First-principles data

Formula & System & Method & Remark & Result \\
\hline
reaction of adsorbed cyclo[CCCH$_{2}$CH$_{2}$CCCH$_{2}$CH] with adsorbed O to adsorbed cyclo[CCCH$_{2}$CH$_{2}$CCCHCH] and OH on Ru(0001) & - & harmonic transition-state theory on optB88-vdW//rev-vdW-DF2 & the same calculation in rev-vdW-DF2 missed its lab check on barriers & log10 of the forward rate constant in s⁻¹ at 200 °C, per site at unit coverages -3.0; log10 of the forward rate constant in s⁻¹ at 300 °C, per site at unit coverages -0.1; log10 of the forward rate constant in s⁻¹ at 400 °C, per site at unit coverages 1.9; log10 of the reverse rate constant in s⁻¹ at 300 °C, per site at unit coverages 3.0 \\
reaction Mo(CH2CHCH2)Cp(CO)2* → Mo(CH2CHCH2)Cp(CO)* + CO* on Mo(110) precovered with 4.6 O per nm² & surface cell area 1.75 nm² & harmonic transition-state theory on r2SCAN+rVV10//rev-vdW-DF2 & the same calculation in rev-vdW-DF2 missed its lab check on clean surfaces' barriers; may be too fast, as any rise to the separated fragments isn't counted & log10 k$_{fwd}$ (s⁻¹) at 200 °C 9.7; log10 k$_{fwd}$ (s⁻¹) at 300 °C 10.2; log10 k$_{fwd}$ (s⁻¹) at 400 °C 10.7; log10 of the reactive sticking coefficient at 300 °C, neglecting site blocking by the layer 0.0 \\
IrF$_{6}$(a) + AlH$_{3}$(a) → IrF$_{5}$(a) + AlH$_{3}$F(a) on an Ir(111) surface & - & harmonic transition-state theory on r2SCAN+rVV10//rev-vdW-DF2 & the same calculation in rev-vdW-DF2 missed its lab check on barriers; a bond is so stretched that an adsorbate may be little more than its pieces; the barrier may be far too high, as the path may not begin at the reactant's lowest pose & log10 of the forward rate constant in s⁻¹ at 200 °C, per site at unit coverages 8.7; log10 of the forward rate constant in s⁻¹ at 300 °C, per site at unit coverages 9.3; log10 of the forward rate constant in s⁻¹ at 400 °C, per site at unit coverages 9.8; log10 of the reverse rate constant in s⁻¹ at 300 °C, per site at unit coverages -20.5 \\
CH$_{2}$CHC(ads) → CHCHC(ads) + H(ads) on the Rh(111) surface & - & harmonic transition-state theory on RPBE//rev-vdW-DF2 & - & log10 k$_{fwd}$ (s⁻¹) at 200 °C 7.0; log10 k$_{fwd}$ (s⁻¹) at 300 °C 8.1; log10 k$_{fwd}$ (s⁻¹) at 400 °C 8.9; log10 of the reverse rate constant in s⁻¹ at 300 °C, per site at unit coverages 8.4 \\